DFT results

* bare α-quartz SiO2(0001), closed by siloxane bridges, band of the umbrella of CH3 bonded to N (mixed with the antisymmetric deformation of CH3 bonded to N; 2 modes per cell) at the reacting site after the step SiMe3(NMe2) → SiMe3* + NMe2*, simulation cell of 1.4 nm²: r²SCAN+rVV10 (remark: the product may have lower forms) share of the named motion in the band 72 %